Calculated properties

Formula & Case & Method & Remark & Core-level Rh 3d5/2 binding energy (from the Fermi level, calibrated to one measured line) [eV] & Core-level Rh 3d5/2 binding-energy shift (relative to the substrate's own line) [eV] & Initial-state part of the Rh 3d5/2 shift (relative to the substrate's own line) [eV] & Final-state (screening) part of the Rh 3d5/2 shift (relative to the substrate's own line) [eV] \\
\hline
clean Rh(111) & surface Rh atom (bonded to 9 Rh, and to F of the adsorbate; level with the adsorbate-free surface's top heavy atom; one of 6 alike) beside reacted F2 (split into 2 × F (on Rh)), θ = 1.01 nm⁻² & r²SCAN ΔSCF on r²SCAN+rVV10 geometries & its lab check passed, but had no case like this; other products may be lower & 306.84 & -0.38 & -0.38 & 0.00 \\